DFT results

r2SCAN meta-GGA gives ZrVPb [I4/mmm] (on the lattice of ZrVSb) a minimum optical phonon frequency ω_min at the Γ point (imaginary modes negative) of 67.95 cm^-1.
DFT (PBEsol) predicts that cubic CuIr3Y4 [Im-3m, #229] has a bulk modulus B_0 of 127 GPa.